Computed values

Mo [Im-3m, #229], Al_Mo + B_i defect complex, 108-site supercell, 4.77 Å apart, sharing 1 host neighbour, B beside 6 Mo by PBEsol on rescaled r²SCAN geometries (remark: not checked against measurements; too high if a lone guest has a lower form; the interaction reaches far, so further shells and periodic images may matter) → binding energy (positive for attraction) 0.342 eV
Ru [P63/mmc, #194], Cu on one Ru site paired with Cl displaced from the center of a second, vacant Ru site, 96-site supercell, 2.81 Å apart, on lattice sites 2.71 Å apart, sharing 1 host neighbour, Cl beside 3 Ru by RPBE on rescaled r²SCAN geometries (remark: the same calculation in r2SCAN missed its lab check on indium's pairs in Cu and Ag; may include binding to the vacancy beside Cl) → binding energy (positive for attraction) 0.313 eV